CaRuCuSi2, (100) film, about 8 Å thick / HSE12s / computed band gap 0.00 eV
HfAuAg [#129] / HISS+SOC / computed band gap 0.00 eV
Zr$_{3}$NbC$_{2}$N$_{2}$(11$\bar{2}$0) surface [#166], d$_{slab}$ = 6.4 Å / HSE12 / computed band gap 0.00 eV
Ca$_{3}$ZnAl$_{3}$Ge$_{2}$(10$\bar{1}$0) surface [#189], d$_{slab}$ = 6.0 Å / optB88-vdW / computed band gap 0.00 eV
Ba$_{6}$Mg$_{2}$In(100) surface [#69], d$_{slab}$ = 12.1 Å / r²SCAN+SOC / computed band gap 0.00 eV
Ti$_{4}$CoAg [#123] / PBEsol+DMFT / computed band gap 0.00 eV
Ba$_{4}$Sr$_{4}$Ca$_{5}$(100) surface [#87], d$_{slab}$ = 7.4 Å / vdW-DF2 / computed band gap 0.00 eV
Ta$_{3}$O$_{7}$F(010) surface [#65], d$_{slab}$ = 10.7 Å / HISS / computed band gap 4.57 eV
CoPd [R-3m] / DFT (PBEsol) / computed band gap 0.00 eV; vs experiment: Pd0.5Co0.5 (alloy): band gap = 0 eV (metallic, no gap)
HfZr$_{2}$(10$\bar{1}$0) surface [#191], d$_{slab}$ = 17.1 Å / rMS-RPBEl / computed band gap 0.00 eV; vs experiment: bulk HfZr2 (phase not stated): band gap = 0 eV (a metal, no gap)
Cd$_{2}$ZnS$_{3}$(10$\bar{1}$0) surface [#186], d$_{slab}$ = 3.5 Å / HSE12 / computed band gap 3.47 eV
ScCuIn [P63/mmc], (11-20) surface, 6.7 Å film / BEEF-vdW / computed band gap 0.00 eV
NiTeO$_{4}$(110) surface [#74], d$_{slab}$ = 8.5 Å / HISS (remark: not the ground state) / computed band gap 2.23 eV
TiCu2 [P6/mmm], (10-10) surface, 3.6 Å film / HSE06 hybrid DFT / computed band gap 0.00 eV
Mo$_{6}$Ag(010) surface [#69], d$_{slab}$ = 4.4 Å / DFT (PBEsol) / computed band gap 0.00 eV
Cs$_{2}$CuAuBr$_{6}$(100) surface [#139], d$_{slab}$ = 15.1 Å / HISS+SOC / computed band gap 2.01 eV
ScZr$_{4}$Ru$_{5}$(110) surface [#123], d$_{slab}$ = 9.1 Å / MS-PBEl / computed band gap 0.00 eV
Ta$_{9}$Nb$_{2}$(110) surface [#12], d$_{slab}$ = 8.9 Å / HSE12 / computed band gap 0.00 eV
SrAgVTe$_{3}$ [#11] / HISS (remark: doubtful: the run may have ended in a false, metastable or unconverged electronic or spin state) / computed band gap 0.00 eV
Sc$_{4}$RhInGa$_{2}$(11$\bar{2}$0) surface [#166], d$_{slab}$ = 11.8 Å / HSE06 hybrid DFT / computed band gap 0.00 eV
LaSn, (001) surface slab, about 13 Å thick, with europium in place of the outermost lanthanum / HSE06 hybrid DFT / computed band gap 0.00 eV
Sc3Sn3Si2 [P-62m] / HSE06 hybrid DFT / computed band gap 0.00 eV
Fe$_{2}$Hf$_{3}$Si$_{4}$(010) surface [#12], d$_{slab}$ = 7.8 Å / DFT (PBEsol) / computed band gap 0.00 eV
La2Pd6P, (0001) film, about 11 Å thick (on the ordered crystal's own axes), with Ni for the outermost Pd / r2SCAN meta-GGA / computed band gap 0.00 eV